First-principles data

Task: estimate the DFT-r2SCAN result for a neutral B vacancy in AlBSb2 (R3m) (28-atom cell, from the pure elements).
Answer: energy of formation -0.59 eV

Task: estimate the DFT-PBE result for a neutral In-on-Sb antisite (site 2 of 3) in In3GaAsSb3 (Pmm2) (32-atom cell, from the pure elements) (remark: doubtful: it includes the strain energy of another functional's geometry).
Answer: energy of formation 1.22 eV

Q: What does MACE-MPA-0 (machine-learned potential) give for a neutral Ni vacancy (site 1 of 3) in Ti4IrNi3Si4 (Pm) (24-atom cell, from the pure elements)?
A: The energy of formation is 2.21 eV.

Task: estimate the DFT-PBEsol result for a neutral Ga interstitial in GaAlP2 (R3m) (28-atom cell, from the pure elements) (remark: doubtful: it includes the strain energy of another functional's geometry).
Answer: energy of formation 3.13 eV

Q: What does PW91 give for a neutral Al antisite on the P site (next to 3 Al and 1 Ga) in GaAl5P6 (C222) (24-atom cell, from the pure elements) (remark: doubtful: it includes the strain energy of another functional's geometry)?
A: The energy of formation is 3.68 eV.

Q: What does PET-MAD-S 1.6 (machine-learned potential) give for a neutral Ru vacancy in RuCuAl4 (R-3m) (24-atom cell, from the pure elements)?
A: The energy of formation is 1.76 eV.

Q: What does DFT-r2SCAN give for a neutral H interstitial defect in rock-salt thallium(I) bromide (Fm-3m) (32-atom cell, Br-rich) (remark: doubtful: it includes the strain energy of another functional's geometry)?
A: The energy of formation is 2.14 eV.

Q: What does DFT-PBEsol give for a neutral Zn vacancy (site 2 of 3) in Mg3Zn3S5Se (P3m1) (48-atom cell, from the pure elements)?
A: The energy of formation is 4.28 eV.

Task: estimate the DFT-PBEsol result for a neutral Si-on-Ti antisite (site 1 of 2) in ZrTi3Si8 (Cm) (24-atom cell, from the pure elements).
Answer: energy of formation 4.32 eV

Task: estimate the DFT-r2SCAN result for a neutral Al antisite on the Cu site in AlCu (R-3m) (32-atom cell, Cu-rich) (remark: doubtful: it includes the strain energy of another functional's geometry).
Answer: energy of formation 0.38 eV

Task: estimate the WC result for a neutral N vacancy (site 4 of 4) in GeSi2N4 (Cc) (28-atom cell, from the pure elements) (remark: doubtful: it includes the strain energy of another functional's geometry).
Answer: energy of formation 5.07 eV

Task: estimate the DFT-r2SCAN result for a neutral Li interstitial defect in GeC7 (P-43m) (64-atom cell, Ge-rich) (remark: doubtful: it includes the strain energy of another functional's geometry).
Answer: energy of formation 5.33 eV

Task: estimate the DFT-PBEsol result for a neutral O vacancy (site 4 of 8) in ordered Sn0.125Ge0.125Si0.75O2 (C2) (24-atom cell, from the pure elements).
Answer: energy of formation 3.42 eV

Q: What does DFT-PBEsol give for a neutral La vacancy in LaNi2B2C (lanthanum nickel borocarbide) (I4/mmm) (30-atom cell, from the pure elements)?
A: The energy of formation is 4.82 eV.

Task: estimate the DFT-PBEsol result for a neutral Ge vacancy in SiGe (C2/c) (64-atom cell, Si-rich).
Answer: energy of formation 3.10 eV

Task: estimate the DFT-PBE result for a neutral Cu vacancy in L1₁-ordered PtCu (32-atom cell, Pt-rich).
Answer: energy of formation 0.78 eV

Task: estimate the DFT (LDA) result for a neutral S vacancy (site 3 of 4) in ordered Hf0.5Zr0.5S2 (P-3m1) (36-atom cell, from the pure elements) (remark: doubtful: it includes the strain energy of another functional's geometry).
Answer: energy of formation 3.58 eV

Q: What does DFT-r2SCAN give for a neutral H vacancy in Th2AlH4 (I4/mcm) (42-atom cell, from the pure elements)?
A: The energy of formation is 0.72 eV.

Q: What does DFT-PBEsol give for a neutral Ir vacancy in A15 Nb3Ir (32-atom cell, Nb-rich)?
A: The energy of formation is 3.53 eV.

Task: estimate the PET-OMat-S (machine-learned potential) result for a neutral C antisite on the Si site (site 1 of 2) in WSiC2 (P3m1) (32-atom cell, from the pure elements).
Answer: energy of formation 3.29 eV

Q: What does DFT-r2SCAN give for a neutral O vacancy (site 2 of 5) in MgZn4O5 (R3m) (30-atom cell, from the pure elements)?
A: The energy of formation is 5.80 eV.

Q: What does DFT-PBEsol give for a neutral Sn vacancy in Heusler TiFe2Sn (Fm-3m) (32-atom cell, from the pure elements)?
A: The energy of formation is 4.96 eV.

Task: estimate the DFT-PBEsol result for a neutral Nb antisite on the Y site in YNbMo4 (F-43m) (24-atom cell, from the pure elements).
Answer: energy of formation 0.15 eV

Task: estimate the PET-OMat-S (machine-learned potential) result for a neutral Si vacancy (next to 4 C) in Si4C3Ge (P-4m2) (32-atom cell, from the pure elements).
Answer: energy of formation 3.67 eV

Q: What does DFT-r2SCAN give for a neutral O interstitial in YScSi2O7 (C2) (33-atom cell, from the pure elements) (remark: doubtful: it includes the strain energy of another functional's geometry)?
A: The energy of formation is 1.63 eV.

Task: estimate the DFT-r2SCAN result for a neutral O vacancy (3-fold site) in Na2NbSbO6 (R3) (40-atom cell, from the pure elements) (remark: doubtful: it includes the strain energy of another functional's geometry).
Answer: energy of formation 4.15 eV

Q: What does MACE-MPA-0 (machine-learned potential) give for a neutral H interstitial defect in ordered CuIn0.5Al0.5O2 (C2/m) (under -0.5% of biaxial strain in the (001) plane (on the ordered crystal's own axes), 32-atom cell, from the pure elements)?
A: The energy of formation is 0.40 eV.

Q: What does DFT-PBEsol give for a neutral O vacancy in titania-II (Pbcn) (24-atom cell, O-rich)?
A: The energy of formation is 5.50 eV.

Q: What does rVV10 give for a neutral Ga vacancy in GaNi2Al (Fm-3m) (32-atom cell, from the pure elements) (remark: doubtful: it includes the strain energy of another functional's geometry)?
A: The energy of formation is 1.49 eV.

Task: estimate the PET-OMat-S (machine-learned potential) result for a neutral K vacancy (site 2 of 2) in K3Ca2SbO6 (Fddd) (24-atom cell, from the pure elements).
Answer: energy of formation 2.70 eV

Task: estimate the MACE-MPA-0 (machine-learned potential) result for a neutral P-on-Ga antisite in GaAlPSb (P3m1) (36-atom cell, from the pure elements).
Answer: energy of formation 1.93 eV

Q: What does DFT-PBE give for a neutral Ba vacancy in tetragonal perovskite BTO (30-atom cell, from the pure elements)?
A: The energy of formation is 8.37 eV.